DFT results

* PdPt4Cr (Pmmm): PBEsol+DMFT long-time d-shell moment in the paramagnet (maximum over sites) 2.945 Bohr magnetons, largest equal-time local magnetic moment of any d shell 3.376 Bohr magnetons